First-principles data

compound & system & functional & remark & result \\
\hline
Al:Hf$_{0.5}$Zr$_{0.5}$O$_2$, monoclinic P21/c, with Al on 6.25% of cation sites, compensating V_O on 1.56% and uncompensated V_O on 1.56% of O sites & 0 GPa, Hf$_{15}$Zr$_{15}$Al$_2$O$_{62}$ quasirandom supercell, single configuration & HSE06 on r²SCAN+rVV10 geometries & not checked against measurements & computed energy gap (counting any defect levels) 1.97 eV \\
the aqueous reaction HCl + InCl2(AsH2)(H2O) → AsH3 + InCl3(H2O) & undissociated molecules at 1 mol/L in pure water, no explicit solvent & DLPNO-CCSD(T)/CBS//B3LYP-D4 plus ωB97M-V/SMD solvation & checked against only a few measurements & change in Gibbs energy on reaction at 25 °C -31.8 kJ mol⁻¹ \\
the reaction CH2CH* → CH2* + CH* on Al-terminated θ-CuAl2(001) & - & harmonic transition-state theory on optB88-vdW//rev-vdW-DF2 & the same calculation in rev-vdW-DF2 missed its lab check on barriers & log10 k$_{fwd}$ (s⁻¹) at 200 °C -2.5; log10 k$_{fwd}$ (s⁻¹) at 300 °C 0.3; log10 k$_{fwd}$ (s⁻¹) at 400 °C 2.3; log10 of the backward rate constant in site⁻¹ s⁻¹ at 300 °C and unit coverages -4.0 \\
pyridine adsorbed on hydroxylated monoclinic HfO2(-111), with 2.3 terminal OH, 2.3 bridging OH and 2.3 H2O per nm² & intact molecule, surface coverage 0.76 nm^-2 & HSE06-D3//r²SCAN+rVV10 & not checked against measurements & energy of adsorption, negative when adsorption is favorable -1.27 eV \\
a single Mo adatom at a close-packed step, with Sn in every second site of its edge, of Mo(110) & - & transition-state theory on PBEsol with r²SCAN+rVV10's prefactor & the same calculation in r2SCAN+rVV10 missed its lab check on barriers; the adatom is metastable, as it's lower once it enters or rearranges the surface; the added element's arrangement is assumed; the prefactor is assumed, and may be tenfold off & rate constant k(25 °C) per path for descent of the step by the exchange mechanism 5.3 s⁻¹; rate constant k(100 °C) per path for descent of the step by the exchange mechanism 1100 s⁻¹; rate constant k(250 °C) per path for descent of the step by the exchange mechanism 510000 s⁻¹; rate constant k(400 °C) per path for descent of the step by the exchange mechanism 1.5e+07 s⁻¹ \\
Ti adatom defect in free-standing monolayer h-BN & - & rev-vdW-DF2 & - & equilibrium charge state at midgap 0.00 e \\
reaction SbF$_5$(g) + e⁻ → SbF$_4$⁻(g) + F(g) & - & B2GP-PLYP-D3(BJ)//ωB97X-D3(BJ) & not checked against measurements & reaction threshold energy from thermochemistry at 0 K -0.45 eV \\
bixbyite indium(III) oxide & F$_\text{O}$ center, charge state +1, free-carrier scattering neglected, defect concentration 1 × 10²⁰ cm⁻³ & r²SCAN + T-matrix and Boltzmann transport & this method missed its lab check on dopants that give free carriers; the defect's scattering is probably a little low; the change in the bonds probably reaches beyond the atoms calculated & mean defect scattering rate of 0.5 THz phonons 0.0036 ns⁻¹; mean defect scattering rate of 1 THz phonons 0.068 ns⁻¹; mean defect scattering rate of 1.5 THz phonons 0.41 ns⁻¹; mean defect scattering rate of 2 THz phonons 1.6 ns⁻¹; mean defect scattering rate of 3 THz phonons 11 ns⁻¹; mean defect scattering rate of 4 THz phonons 16 ns⁻¹ \\
clean W(110) surface & reaction Zr(NMe2)4 → Zr(NMe2)3* + NMe2* (Zr(NMe2)4 = tetrakis(dimethylamido)zirconium) at a full inhibitor layer of (dimethylamino)trimethylsilane (bound by SiMe3(NMe2) → SiC5H14N* + ½ H2; 2.0 per nm²), simulation cell cross-section 1.48 nm² & rev-vdW-DF2//r²SCAN+rVV10 & not checked against measurements; other bonds change too; the inhibitors move aside, over an unknown barrier & transition-state energy relative to the separated reactants 0.97 eV; transition-state energy relative to the adsorbed state 1.55 eV; ΔE$_{TS}$, inhibited minus uninhibited surface, each at its best site 4.13 eV; reaction energy to the adsorbed products, relative to the separated reactants 0.28 eV \\
the aqueous cleavage of the Sn-N bond of Sn(OH)3-NHSn(OH)3 (a cluster model of the oxidised surface of a nitride of Sn) by H3PO4 & 3 further explicit waters, etchant at 1 mol/L, a path on which the metal first binds the new group & r²SCAN-D4/SMD//B3LYP-D4 & this method missed its lab check; rough, as its top isn't a saddle; the metal has fewer neighbors than in many solids, so may react far more easily than its film; the metal may hold too few waters; ωB97M-V's barriers on metals are below measured ones; forms with a further bridge, which can be much lower, were left out & maximum Gibbs energy rise from the reactants or any minimum to a later transition state at 25 °C 63.6 kJ mol⁻¹; log10 of the Eyring rate constant per bond (s⁻¹) at 25 °C and 1 M etchant 1.7 \\
gaseous ZrCl(NH2)3⁺ & doublet, cation of: triamidochlorozirconium & ωB97X-D3(BJ) & - & ∠(N–Zr–N)_max 114 degrees \\
pair of neutral Ca and Au atoms in vacuum & putative electronic ground state & scalar-relativistic r²SCAN & - & E$_{HOMO}$ at R = 0.3 Å -4.97 eV; E$_{HOMO}$ at R = 0.35 Å -3.41 eV; E$_{HOMO}$ at R = 0.4 Å -4.36 eV; E$_{HOMO}$ at R = 0.45 Å -1.68 eV; E$_{HOMO}$ at R = 0.5 Å -2.27 eV; E$_{HOMO}$ at R = 0.6 Å -3.36 eV \\